{"compound": "carbon in place of silicon close to where SiO2 meets the polar surfaces of the 4H polytype of SiC", "system": "in the 4H-SiC, 1.4 Å away from interface 2 with SiO2, C face (000-1)", "method": "HSE06", "remark": "one site in one model; one charge is only metastable; includes a wider rearrangement of the stack; this method missed its lab check", "(0/-2) charge transition level above the VBM of 4H-SiC [eV]": 3.48, "(-1/-2) charge transition level above the VBM of 4H-SiC [eV]": 3.32}